Calculated properties

- GaY₆S₅ (space group C2/m): r²SCAN electrons per atom (filled shells, Y 4d) 2.1, electrons per atom (filled shells, Ga 4s) 1.2, band centre from the Fermi level (filled shells, Ga 4s) -6.36 eV, electrons per atom (filled shells, Ga 4p) 2.5, band centre from the Fermi level (filled shells, Ga 4p) -1.41 eV, electrons per atom (filled shells, S 3p) 4.7
- Ba₂CoO₆H₆ (space group P2₁/c): r2SCAN+U electrons per atom (filled shells, Ba 5p) 5.9, band centre from the valence band top (filled shells, Ba 5p) -10.99 eV, electrons per atom (filled shells, Co 3d) 7.2, band centre from the valence band top (filled shells, Co 3d) -2.18 eV, electrons per atom (filled shells, O 2p) 5.2, band centre from the valence band top (filled shells, O 2p) -3.02 eV
- RbCuC2 (space group P4/mmm): r²SCAN electrons per atom (filled shells, Rb 4p) 6.0, band centre from the valence band top (filled shells, Rb 4p) -10.35 eV, electrons per atom (filled shells, Cu 3d) 9.6, band centre from the valence band top (filled shells, Cu 3d) -1.41 eV, electrons per atom (filled shells, C 2p) 3.3, band centre from the valence band top (filled shells, C 2p) -2.82 eV
- FeAgOSe (space group P4/nmm): r²SCAN electrons per atom (filled shells, Se 4p) 4.8, band centre from the valence band top (filled shells, Se 4p) -3.40 eV
- ThTiSi3 (space group P63/mmc): r²SCAN electrons per atom (filled shells, Si 3p) 2.8, band centre from the Fermi level (filled shells, Si 3p) -3.40 eV
- NiFeSc₂C (space group P4/mmm): r²SCAN electrons per atom (filled shells, Sc 3d) 1.9, band centre from the Fermi level (filled shells, Sc 3d) -1.95 eV, electrons per atom (filled shells, Fe 3d) 6.7, band centre from the Fermi level (filled shells, Fe 3d) -2.21 eV, electrons per atom (filled shells, Ni 3d) 8.9, band centre from the Fermi level (filled shells, Ni 3d) -1.61 eV
- Sn₂IrLa₂ (space group C2/m): r²SCAN electrons per atom (filled shells, La 5d) 2.1, band centre from the Fermi level (filled shells, La 5d) -2.03 eV, electrons per atom (filled shells, La 4f) 0.2, band centre from the Fermi level (filled shells, La 4f) -1.49 eV, electrons per atom (filled shells, Ir 5d) 8.1, band centre from the Fermi level (filled shells, Ir 5d) -2.33 eV
- PtRhMoW (space group Pmmm): r²SCAN electrons per atom (filled shells, W 5d) 4.8, band centre from the Fermi level (filled shells, W 5d) -3.21 eV, electrons per atom (filled shells, Mo 4d) 5.2, band centre from the Fermi level (filled shells, Mo 4d) -3.04 eV, electrons per atom (filled shells, Rh 4d) 8.2, band centre from the Fermi level (filled shells, Rh 4d) -3.41 eV
- Bi₂AuPdBa₂ (space group P-6m2): r2SCAN+rVV10 electrons per atom (filled shells, Ba 5p) 6.0, band centre from the Fermi level (filled shells, Ba 5p) -13.50 eV, electrons per atom (filled shells, Pd 4d) 9.5, band centre from the Fermi level (filled shells, Pd 4d) -2.22 eV, electrons per atom (filled shells, Au 5d) 9.8, band centre from the Fermi level (filled shells, Au 5d) -4.37 eV
- Ga₄V₅ (space group P6₃/mcm): r²SCAN electrons per atom (filled shells, V 3d) 3.9, band centre from the Fermi level (filled shells, V 3d) -1.55 eV, electrons per atom (filled shells, Ga 4s) 1.2, band centre from the Fermi level (filled shells, Ga 4s) -6.87 eV, electrons per atom (filled shells, Ga 4p) 2.4, band centre from the Fermi level (filled shells, Ga 4p) -3.08 eV
- Co₂NpB₆ (space group Immm): r²SCAN electrons per atom (filled shells, Np 6d) 2.3, band centre from the Fermi level (filled shells, Np 6d) -5.12 eV, electrons per atom (filled shells, Np 5f) 4.1, band centre from the Fermi level (filled shells, Np 5f) -1.10 eV, electrons per atom (filled shells, Co 3d) 7.8, band centre from the Fermi level (filled shells, Co 3d) -2.76 eV
- CoLaPN (space group P4/nmm): r²SCAN electrons per atom (filled shells, La 5d) 1.7, band centre from the Fermi level (filled shells, La 5d) -3.50 eV, electrons per atom (filled shells, La 4f) 0.2, band centre from the Fermi level (filled shells, La 4f) -2.59 eV, electrons per atom (filled shells, Co 3d) 8.0, band centre from the Fermi level (filled shells, Co 3d) -2.19 eV
- In₂CoSc (space group Cmcm): r²SCAN electrons per atom (filled shells, Sc 3d) 1.8, band centre from the Fermi level (filled shells, Sc 3d) -1.74 eV, electrons per atom (filled shells, Co 3d) 7.9, band centre from the Fermi level (filled shells, Co 3d) -1.83 eV, electrons per atom (filled shells, In 5s) 1.1, band centre from the Fermi level (filled shells, In 5s) -5.86 eV
- lanthanum arsenide (space group Pm-3m): r2SCAN+rVV10 electrons per atom (filled shells, La 5d) 1.9, electrons per atom (filled shells, La 4f) 0.2, band centre from the Fermi level (filled shells, La 4f) -1.32 eV, electrons per atom (filled shells, As 4s) 1.5, band centre from the Fermi level (filled shells, As 4s) -9.99 eV, electrons per atom (filled shells, As 4p) 3.8
- PdAu2Al6 (space group Immm): r²SCAN electrons per atom (filled shells, Pd 4d) 9.3, band centre from the Fermi level (filled shells, Pd 4d) -4.40 eV, electrons per atom (filled shells, Au 5d) 9.5, band centre from the Fermi level (filled shells, Au 5d) -6.22 eV, electrons per atom (filled shells, Al 3p) 2.1, band centre from the Fermi level (filled shells, Al 3p) -3.64 eV
- Ba6InN (space group C2/m): r2SCAN+rVV10 electrons per atom (filled shells, N 2p) 4.7, band centre from the Fermi level (filled shells, N 2p) -2.38 eV
- Ba₂HoB₂O₆Cl (space group P2₁/m): r²SCAN electrons per atom (filled shells, O 2p) 5.0, band centre from the valence band top (filled shells, O 2p) -2.40 eV, electrons per atom (filled shells, Cl 3p) 5.8, band centre from the valence band top (filled shells, Cl 3p) -2.13 eV
- InZnMg₂Sr (space group I4mm): r²SCAN electrons per atom (filled shells, Zn 3d) 10, band centre from the Fermi level (filled shells, Zn 3d) -7.28 eV, electrons per atom (filled shells, In 5s) 1.7, band centre from the Fermi level (filled shells, In 5s) -5.43 eV, electrons per atom (filled shells, In 5p) 3.5, band centre from the Fermi level (filled shells, In 5p) -1.63 eV
- Ga₃RuNi₄Y₂ (space group P-4m2): r²SCAN electrons per atom (filled shells, Ga 4s) 1.2, band centre from the Fermi level (filled shells, Ga 4s) -7.19 eV, electrons per atom (filled shells, Ga 4p) 2.5, band centre from the Fermi level (filled shells, Ga 4p) -3.05 eV
- BiMn(BO3)2 (space group P-1): r2SCAN+U electrons per atom (filled shells, B 2p) 1.0, band centre from the valence band top (filled shells, B 2p) -5.64 eV, electrons per atom (filled shells, O 2p) 5.0, band centre from the valence band top (filled shells, O 2p) -4.11 eV
- In₃AgMg₄Ba₂ (space group P-4m2): r²SCAN electrons per atom (filled shells, Ba 5p) 6.0, band centre from the Fermi level (filled shells, Ba 5p) -13.86 eV, electrons per atom (filled shells, Ag 4d) 9.9, band centre from the Fermi level (filled shells, Ag 4d) -4.95 eV, electrons per atom (filled shells, In 5s) 1.6, band centre from the Fermi level (filled shells, In 5s) -5.37 eV
- Ag₃Ba₆O (space group Cmc2₁): r²SCAN electrons per atom (filled shells, Ba 5p) 5.9, band centre from the Fermi level (filled shells, Ba 5p) -14.49 eV, electrons per atom (filled shells, Ag 4d) 9.9, band centre from the Fermi level (filled shells, Ag 4d) -5.00 eV, electrons per atom (filled shells, O 2p) 5.3, band centre from the Fermi level (filled shells, O 2p) -3.94 eV
- C₁₀H₁₂ClNO₃ (space group P2₁): r2SCAN+rVV10 electrons per atom (filled shells, N 2p) 3.6, band centre from the valence band top (filled shells, N 2p) -3.99 eV, electrons per atom (filled shells, Cl 3p) 5.1, band centre from the valence band top (filled shells, Cl 3p) -2.94 eV
- Tb5Au2Bi (space group I4/mcm): r²SCAN electrons per atom (filled shells, Bi 6p) 3.8, band centre from the Fermi level (filled shells, Bi 6p) -2.91 eV